First-principles data

Q: What does WC give for Fe2Co2N (space group P4/mmm, #123)?
A: The magnetic moment per atom is 1.55 Bohr magnetons per atom.

Q: What does PBE give for a two-dimensional crystal of NaGaSSe?
A: The mean nearest-neighbor separation is 2.633 Å, the thickness t measured between outermost atomic centres is 6.364 Å, the lattice parameter a is 3.527 Å and the mean bond length between the Na site and its 4 nearest neighbours is 2.954 Å.

Q: What does RPBE give for MgCd2Zn3O6 (space group P3m1, #156) (remark: doubtful: it includes the strain energy of another functional's geometry)?
A: The enthalpy of formation is -1.33 eV per atom.

Task: estimate the PBEsol result for Mn6SiSnC2 (space group P4/mmm) (on the lattice of Mn6GaSnC2).
Answer: mean nearest-neighbor separation 2.053 Å and mean bond length between the Si site and its 12 nearest neighbours 2.647 Å

Q: What does PBEsol give for Ni2Cu3 (space group R-3m) (+2% uniaxial strain along [0001])?
A: The mean atomic volume is 11.0 Å³/atom.

Task: estimate the PBEsol result for Cu2AuAl (space group Fm-3m, #225) (7.5 GPa).
Answer: lattice parameter a 5.923 Å, crystallographic density Dx 11.22 g/cc, mean nearest-neighbor separation 2.565 Å, smallest first-neighbour distance of copper 2.565 Å, longest Cu–X distance (X = first-shell neighbor) 2.565 Å and volume strain εV -4.230 %

Q: What does r2SCAN give for SnSiGe2O8 (space group P-1, #2)?
A: The hole effective mass (harmonic mean over directions) is 1.353 mₑ.

Task: estimate the LDA result for H2TaNbSe6 (space group R3) (remark: doubtful: it includes the strain energy of another functional's geometry).
Answer: enthalpy of formation -0.38 eV per atom